Calculated properties

B substituting for Si at the Σ5 (310)[001] symmetric tilt grain boundary in fluorite NiSi₂, substitutional at a Si site 1.8 Å from the GB plane, one solute per 0.92 nm² by r²SCAN (remark: not checked against measurements) → solute segregation energy, referenced to a substitutional site in bulk NiSi₂ (negative values favour segregation) -0.27 eV